Crystal  Symmetry  Theory  Calculated smallest valence-to-conduction band gap at the same k-point [eV]
Mg3PH3  Pm-3m  GW (G0W0@PBE)  3.778